DFT results

Compound	System	Method	Remark	Result
Ir(111), with a quarter layer of O in fcc hollows (2×2)	N atom (bonded to 2 H and N, and to Ir of the surface) of intact adsorbed N2H4, coverage 0.98 per nm²	r2SCAN ΔSCF on r2SCAN+rVV10 geometries	-	BE(N 1s) relative to the Fermi edge with single-line experimental calibration 400.58 eV
bare tetragonal W2N(001), of the β-Mo2N type	-	PBEsol ΔSCF on r2SCAN+rVV10 geometries	its lab check passed, but had no case like this; the surface is metastable, as it has a lower form	Fermi-referenced N 1s binding energy of the interior line in the bulk, calibrated using one measured line 398.80 eV
gaseous 1,3-diisopropyltriazene (Htriaz)	N atom (bonded to H, N and C), isolated molecule	PBEsol ΔSCF on r2SCAN+rVV10 geometries	-	N 1s binding energy (referenced to the vacuum level, calibrated to one measured line) 405.51 eV; N 1s binding energy shift relative to N bonded to 3 H in gas-phase NH3 -0.01 eV
bare C54-TiSi2(001)	N atom (in C8H24N4Ta; bonded to 2 C and Ta; N-C 1.44 to 1.45 Å, N-Ta 2.03 Å) of reacted Ta(NMe2)5 (split into C8H24N4Ta (on Si and Ti) and C2H6N (on Ti)), coverage 0.64 per nm²	PBEsol ΔSCF on r2SCAN+rVV10 geometries	its lab check passed, but had no case like this; the thin slab distorts; the surface is metastable, as it has a lower form; other products may be lower	BE(N 1s) relative to the Fermi edge with single-line experimental calibration 398.25 eV
H/Ru(0001) (1 ML, fcc hollow)	N atom (in C11H24N3Zr, which has no bond to the surface; bonded to 2 C and Zr; one of 2 alike) of reacted ZrCp(NMe2)3 (turned into C11H24N3Zr (with H from the slab, with no bond to the surface)), adsorbate coverage of 0.99 per nm²	r2SCAN ΔSCF on r2SCAN+rVV10 geometries	its lab check passed, but had no case like this; other products may be lower; the hole is probably overscreened in this small cell; a charge-transfer final state, so the main line may lie higher	BE(N 1s) relative to the Fermi edge with single-line experimental calibration 399.26 eV
aminated (001)-oriented monoclinic HfO2 with surface densities of 3.8 nm⁻² for bridging NH2 and 3.8 nm⁻² for bridging OH	surface N atom (bonded to 3 H and Hf; donating 2 H bonds to O; 0.9 Å above the adsorbate-free surface's top heavy atom) beside reacted acetic acid (split into C2H3O2 (on Hf) and H (on N)), adsorbate coverage of 0.95 per nm²	HSE06 ΔSCF on r2SCAN+rVV10 geometries	its lab check passed, but had no case like this; the surface is metastable, as it has a lower form; other products may be lower	BE(N 1s) relative to E_vac of the surface prior to adsorption (single-line experimental calibration) 404.34 eV
dried amorphous SiO2, with strained, exposed Si and 1.4 free OH per nm²	N atom (in C4H12NSi; bonded to 2 C and Si; accepting an H bond from O) of reacted SiH2(NEt2)2 (split into C4H12NSi (on O) and C4H10N (on Si)), coverage 0.69 per nm²	r2SCAN ΔSCF on r2SCAN+rVV10 geometries	its lab check passed, but had no case like this; one small patch, and a learned potential made the glass; the surface is metastable, as it has a lower form; other products may be lower	BE(N 1s) relative to E_vac of the surface prior to adsorption (single-line experimental calibration) 404.20 eV
clean (10-10)-oriented AlN surface	surface N atom (bonded to 3 Al, and to Si of the adsorbate; 0.2 Å above the adsorbate-free surface's top heavy atom) beside reacted SiCl4 (split into Cl3Si (on Al and N) and Cl (on Al)), adsorbate coverage of 1.08 per nm²	HSE06 ΔSCF on r2SCAN+rVV10 geometries	its lab check passed, but had no case like this; other products may be lower	BE(N 1s) relative to E_vac of the surface prior to adsorption (single-line experimental calibration) 402.67 eV; N 1s core-level shift with respect to the substrate line 1.55 eV
β-Si3N4(0001) (6.0 NH2/nm², 6.0 NH/nm²)	surface N atom (bonded to 2 H and Si, and to Hf of the adsorbate; donating an H bond to N; 0.1 Å below the adsorbate-free surface's top heavy atom; one of 3 alike) beside the adsorbed product of the step Hf-N-H* + TaCl5 → Hf-N-TaCl4* + HCl (earlier: HfCl4 binds at N-H and loses Cl as HCl, then NH3 replaces the grafted group's Cl with NH2, releasing HCl (three times)), adsorbate coverage of 0.67 per nm²	r2SCAN ΔSCF on r2SCAN+rVV10 geometries	its lab check passed, but had no case like this; the product may have lower forms	BE(N 1s) relative to E_vac of the surface prior to adsorption (single-line experimental calibration) 402.16 eV; N 1s core-level shift with respect to the substrate line 1.74 eV; N 1s initial-state shift vs. the substrate line 1.24 eV; final-state relaxation term in BE(N 1s) − BE(substrate N 1s) 0.50 eV
distorted form of the adsorbate-free c-TaN(100) surface	N atom (bonded to 2 C and Si, and to Ta of the surface) of intact adsorbed SiMe3(NMe2), adsorbate coverage of 0.65 per nm²	RPBE ΔSCF on r2SCAN+rVV10 geometries	its lab check passed, but had no case like this; the thin slab distorts; the surface is metastable, as it has a lower form; the slab is probably too thin, so it may be 0.4 eV off; at best metastable, as a reacted form is lower; the hole is probably overscreened in this small cell	BE(N 1s) relative to the Fermi edge with single-line experimental calibration 400.69 eV; N 1s core-level shift with respect to the substrate line 2.24 eV
gaseous hydrazine (N2H4)	N atom (bonded to 2 H and N; one of 2 alike), gas phase, single molecule	HSE06 ΔSCF on r2SCAN+rVV10 geometries	-	N 1s binding energy (referenced to the vacuum level, calibrated to one measured line) 405.99 eV; N 1s binding energy shift relative to N bonded to 3 H in gas-phase NH3 0.47 eV
clean W(110) surface	N atom (bonded to 4 W of the surface) of adsorbed atomic N, adsorbate coverage of 0.88 per nm²	RPBE ΔSCF on r2SCAN+rVV10 geometries	its lab check passed, but had no case like this	BE(N 1s) relative to the Fermi edge with single-line experimental calibration 396.78 eV
TiN(111), with a full layer of NH in the places of the next N	-	PBEsol ΔSCF on r2SCAN+rVV10 geometries	its lab check passed, but had no case like this; an idealized termination	Fermi-referenced N 1s binding energy of the interior line in the bulk, calibrated using one measured line 397.43 eV
OH-terminated amorphous InGaZnO4 (6.9 OH nm⁻²)	N atom (bonded to 2 H and C, and to Ga of the surface; donating an H bond to O) of intact adsorbed aniline, adsorbate coverage of 0.86 per nm²	r2SCAN ΔSCF on r2SCAN+rVV10 geometries	its lab check passed, but had no case like this; one small patch, and a learned potential made the glass; the surface is metastable, as it has a lower form	BE(N 1s) relative to E_vac of the surface prior to adsorption (single-line experimental calibration) 405.05 eV
clean (10-10)-oriented GaN surface	surface N atom (bonded to 3 Ga, and to B of the adsorbate; level with the adsorbate-free surface's top heavy atom) beside reacted BCl3 (split into BCl2 (on N) and Cl (on Ga)), adsorbate coverage of 1.01 per nm²	HSE06 ΔSCF on r2SCAN+rVV10 geometries	its lab check passed, but had no case like this; other products may be lower	BE(N 1s) relative to E_vac of the surface prior to adsorption (single-line experimental calibration) 403.01 eV; N 1s core-level shift with respect to the substrate line 1.22 eV
bare Si(100) slab with p(2×2) dimer buckling	N atom (in C3H10NSi; bonded to H and Si, and to Si of the surface) of reacted SiMe3(NHSiMe3) (split into C3H9Si (on Si) and C3H10NSi (on Si)), adsorbate coverage of 0.85 per nm²	HSE06 ΔSCF on r2SCAN+rVV10 geometries	its lab check passed, but had no case like this; other products may be lower	BE(N 1s) relative to E_vac of the surface prior to adsorption (single-line experimental calibration) 402.41 eV
clean rutile TiO2(110)	N atom (in C6H18HfN3; bonded to 2 C and Hf; N-C 1.45 to 1.47 Å, N-Hf 2.07 Å) of the adsorbed product of the step Hf(NMe2)4 → Hf(NMe2)3* + NMe2*, adsorbate coverage of 0.87 per nm²	HSE06 ΔSCF on r2SCAN+rVV10 geometries	its lab check passed, but had no case like this; the product may have lower forms	BE(N 1s) relative to E_vac of the surface prior to adsorption (single-line experimental calibration) 403.62 eV
nitrided SiO2 on Si0.75Ge0.25(110) strained to Si	N atom (bonded to 3 Si at 1.73 to 1.74 Å; 2.7 Å into the amorphous SiO2 from the interface) in a stack	r2SCAN ΔSCF on HSE06 geometries	atoms' shifts narrowly missed their lab check; one small model of the interface	N 1s core-level binding energy with respect to the valence band maximum of Si0.75Ge0.25, calibrated against one experimental line 398.09 eV
monoclinic ZrO2(-111) hydroxylated to 4.5 bridged OH groups/nm²	N atom (in C6H4N3; bonded to 2 N, and to Zr of the surface) of reacted benzotriazole (split into C6H4N3 (on Zr) and H (on O)), adsorbate coverage of 0.75 per nm²	PBEsol ΔSCF on r2SCAN+rVV10 geometries	its lab check passed, but had no case like this; other products may be lower	BE(N 1s) relative to E_vac of the surface prior to adsorption (single-line experimental calibration) 405.10 eV
bare Mo(110)	N atom (in NH2; bonded to 2 H, and to 2 Mo of the surface; one of 2 alike) of the adsorbed product of the step N2H4 → NH2* + NH2* (N2H4 dissociates at its N-N bond), coverage 0.89 per nm²	PBEsol ΔSCF on r2SCAN+rVV10 geometries	the product may have lower forms	BE(N 1s) relative to the Fermi edge with single-line experimental calibration 398.16 eV
bare CoSi2(111), ending in a Si-Co-Si trilayer	N atom (bonded to 2 C and Sn) of intact adsorbed Sn(NMe2)4, coverage 0.91 per nm²	PBEsol ΔSCF on r2SCAN+rVV10 geometries	its lab check passed, but had no case like this; partly dissociated, with a bond stretched by over 18%; at best metastable, as a reacted form is lower; the hole is probably overscreened in this small cell; a charge-transfer final state, so the main line may lie higher	BE(N 1s) relative to the Fermi edge with single-line experimental calibration 398.32 eV
gaseous tetrakis(diethylamido)titanium (Ti(NEt2)4)	N atom (bonded to 2 C and Ti; one of 4 alike), gas phase, single molecule	r2SCAN ΔSCF on r2SCAN+rVV10 geometries	-	N 1s binding energy (referenced to the vacuum level, calibrated to one measured line) 402.43 eV; N 1s binding energy shift relative to N bonded to 3 H in gas-phase NH3 -3.09 eV; initial-state N 1s chemical shift referenced to N bonded to 3 H atoms in the free NH3 molecule -0.47 eV; screening term in ΔEB(N 1s) relative to N bound to 3 H in NH3(g) -2.62 eV
amorphous InGaZn4O7 capped with amorphous Al2O3	added N atom (bonded to 1 H at 1.02 Å and 3 Zn at 1.94 to 2.03 Å; 2.0 Å into the amorphous InGaZn4O7 from the interface) at N on O's site with added H (charge 0; 1.7 Å into the amorphous InGaZn4O7 from the interface) in a stack	HSE06 ΔSCF	atoms' shifts narrowly missed their lab check; one small model of the interface; a lower structure may be missing	N 1s BE vs. amorphous InGaZn4O7 VBM (calibrated to one measured line) 394.91 eV
clean (110)-oriented NiAl surface	N atom (bonded to O and Co, and to Ni and Al of the surface) of intact adsorbed Co(CO)3(NO), adsorbate coverage of 1.08 per nm²	r2SCAN ΔSCF on r2SCAN+rVV10 geometries	its lab check passed, but had no case like this	BE(N 1s) relative to the Fermi edge with single-line experimental calibration 398.18 eV